Calculated properties

Al$_{7}$Ag (No. 2) | r2SCAN meta-GGA | Ag 4d projected DOS at the Fermi level (states/eV per Ag atom) 0.091 | Al 3p projected DOS at the Fermi level (states/eV per Al atom) 0.24
Ga$_{2}$IrNi (No. 123) | r2SCAN meta-GGA | bulk resistivity times mean free path along the axis where the product is largest 12.9 ×10⁻¹⁶ Ω m²